Computed values

reaction MoO2(acac)2* → MoO2(CH3C(O)CHC(CH2)O)(acac)* + H* on Mo(111), acac: acetylacetonate by harmonic transition-state theory on rev-vdW-DF2 (remark: this method missed its lab check on barriers) -> log10 of the forward rate constant in s⁻¹ (200 °C) 10.7, log10 of the forward rate constant in s⁻¹ (300 °C) 11.1, log10 of the forward rate constant in s⁻¹ (400 °C) 11.4, log10 of the backward rate constant in s⁻¹ (300 °C, per site at unit coverages) -0.4, log10 of the reaction probability per collision from the gas (300 °C) 0.0
Al–F bond cleavage in Al(N(CH3)2)F2* yielding Al(N(CH3)2)F* and F* on the Al/Ru termination of RuAl(110) by harmonic transition-state theory on r²SCAN+rVV10//rev-vdW-DF2 (remark: the same calculation in rev-vdW-DF2 missed its lab check on barriers; the slab's lower magnetic state isn't used) -> log10 of the forward rate constant in s⁻¹ (200 °C) 3.8, log10 of the forward rate constant in s⁻¹ (300 °C) 5.5, log10 of the forward rate constant in s⁻¹ (400 °C) 6.7, log10 of the backward rate constant in s⁻¹ (300 °C, per site at unit coverages) 10.6, log10 of the reaction probability per collision from the gas (300 °C) 0.0
surface reaction Hf(NH)I4(ads) + H(ads) → Hf(NH)I3(ads) + HI(ads) on Hf/N-terminated HfN(100) by harmonic transition-state theory on RPBE//rev-vdW-DF2 (remark: a much lower path may exist; the path's real top is probably higher; only an estimate, as no saddle converged; a reactant or product has no intact minimum) -> log10 of the forward rate constant in s⁻¹ (200 °C, per site at unit coverages) -10.2, log10 of the forward rate constant in s⁻¹ (300 °C, per site at unit coverages) -6.1, log10 of the forward rate constant in s⁻¹ (400 °C, per site at unit coverages) -3.2
reaction Rh(acac)(cod)* → Rh(cyclo[CH2CH2CHCHCH2CHCHCH])(acac)* + H* on Rh(211) precovered with 11.2 H per nm², 1.78 nm² cell, acac: acetylacetonate, cod: 1,5-cyclooctadiene by harmonic transition-state theory on RPBE//rev-vdW-DF2 (remark: may be too fast, as any rise to the separated fragments isn't counted; the reactant is unbound in this method, so this means little) -> log10 of the forward rate constant in s⁻¹ (200 °C) 6.9, log10 of the forward rate constant in s⁻¹ (300 °C) 8.0, log10 of the forward rate constant in s⁻¹ (400 °C) 8.8
elementary step MoO2Br2(ads) + SiH3(ads) → MoO2Br(ads) + SiH3Br(ads) on Mo/Si-terminated tetragonal MoSi2(110) by harmonic transition-state theory on r²SCAN+rVV10//rev-vdW-DF2 (remark: the same calculation in rev-vdW-DF2 missed its lab check on barriers; close to its periodic image, so may depend on the cell's size) -> log10 of the forward rate constant in s⁻¹ (200 °C, per site at unit coverages) 4.6, log10 of the forward rate constant in s⁻¹ (300 °C, per site at unit coverages) 6.1, log10 of the forward rate constant in s⁻¹ (400 °C, per site at unit coverages) 7.2, log10 of the backward rate constant in s⁻¹ (300 °C, per site at unit coverages) 7.8
cyclo[CCCHCHCH]* → CCHCHCHC* on Ir(100) by harmonic transition-state theory on rev-vdW-DF2 (remark: this method missed its lab check on barriers) -> log10 of the forward rate constant in s⁻¹ (200 °C) 4.6, log10 of the forward rate constant in s⁻¹ (300 °C) 6.3, log10 of the forward rate constant in s⁻¹ (400 °C) 7.5, log10 of the backward rate constant in s⁻¹ (300 °C) 2.7
dissociation of adsorbed SiBrN(CH3)2 into adsorbed SiN(CH3)2 and adsorbed Br on the Si-terminated (021) surface of ZrSi2 (c < a < b setting) by harmonic transition-state theory on optB88-vdW//rev-vdW-DF2 (remark: the same calculation in rev-vdW-DF2 missed its lab check on barriers; the barrier may be too low, as DFT didn't follow the whole path) -> log10 of the forward rate constant in s⁻¹ (200 °C) 10.9, log10 of the forward rate constant in s⁻¹ (300 °C) 11.1, log10 of the forward rate constant in s⁻¹ (400 °C) 11.3, log10 of the backward rate constant in s⁻¹ (300 °C, per site at unit coverages) 4.4
SiH3Cl* dissociating to SiH3* + Cl* on Ni/Si-terminated NiSi(111) at 1.9 acac/nm², 1.54 nm² cell, acac: acetylacetonate by harmonic transition-state theory on rev-vdW-DF2 (remark: this method missed its lab check on clean surfaces' barriers; getting through the layer probably has a higher barrier) -> log10 of the forward rate constant in s⁻¹ (200 °C) 10.0, log10 of the forward rate constant in s⁻¹ (300 °C) 10.2, log10 of the forward rate constant in s⁻¹ (400 °C) 10.3, log10 of the backward rate constant in s⁻¹ (300 °C, per site at unit coverages) 1.0, log10 of the reaction probability per collision from the gas (300 °C, if the layer doesn't block it) -1.7